Computed values

compound & symmetry & functional & remark & magnetic moment per atom [μB per atom] \\
\hline
Sc2MoN4 & P4/nmm, no. 129 & r²SCAN & - & 0.00 \\
CuCoCr2Te6 & P3m1 & r²SCAN & the magnetic order is undecided & 0.55 \\
CaMg4Te5 & P6_3/mmc, no. 194 & r2SCAN+rVV10 & - & 0.00 \\
SrScO2 & R-3m & r²SCAN & - & 0.00 \\
barium rhodate (BaRhO3) & Pnma, no. 62 & GGA-PBEsol & - & 0.00 \\
MgGaAsPo & R3m, no. 160 & r²SCAN & - & 0.00 \\
K2VMnH6 & Fm-3m, no. 225 & r2SCAN+rVV10 & - & 0.80 \\
SrNbWTe5 & P2_1/m, no. 11 & r²SCAN & - & 0.00 \\